An F atom (bonded to Ta; F-Ta 1.88 Å; one of 4 alike) of intact adsorbed TaF5 on H–Si(111) (one Si–H bond per top-layer atom) (at a coverage of 0.87/nm²) was studied in PBEsol ΔSCF on r2SCAN+rVV10 geometries (remark: not checked against measurements), where its core-level F 1s binding-energy shift (relative to F bonded to Ta in gaseous TaF5, a mean over 5 such atoms) equals -2.62 eV. Within PBEsol ΔSCF on r2SCAN+rVV10 geometries, an F atom (bonded to 2 Hf of the surface) of reacted BF3 (split into BF2 (on Hf and O) and F (on Hf)) on bare (001) surface of monoclinic HfO2 (at a coverage of 0.95/nm²) (remark: not checked against measurements; the surface is metastable, as it has a lower form; other products may be lower) is found to have a core-level F 1s binding-energy shift (relative to F bonded to B in gaseous BF3) of -4.27 eV. Within HSE06 ΔSCF on r2SCAN+rVV10 geometries, an F atom (in F5W; bonded to W, and to Si of the surface) of reacted WF6 (split into F5W (on Ge and Si) and F (on Si)) on buckled-dimer Si0.5Ge0.5(100)p(2×2) surface without adsorbates (at a coverage of 0.82/nm²) (remark: not checked against measurements; one random arrangement of the alloy; other products may be lower; less sure, as electrons probably drifted into a level that the hole pulls down) is found to have a core-level F 1s binding-energy shift (relative to F bonded to W in gaseous WF6) of -2.55 eV. An F atom (in CF2; bonded to C; one of 2 alike) of reacted CF2 (inserted into a surface Si-N bond) on amorphous Si2N2O terminated with 1.7 NH2, 3.4 OH and 3.4 NH per nm² (at a coverage of 0.85/nm²) was studied in PBEsol ΔSCF on r2SCAN+rVV10 geometries (remark: not checked against measurements; one small patch, and a learned potential made the glass; the surface is metastable, as it has a lower form; other products may be lower), where its core-level F 1s binding-energy shift (relative to F bonded to C in gaseous CF2) equals -4.43 eV.